## Ti2Pd2Cu (space group Cmcm), (110) surface
r²SCAN results
surface energy: 1.8 J/m2

## ScSbS$_3$ (space group Pnma)
r²SCAN+rVV10 results
theoretical band gap: 1.6 eV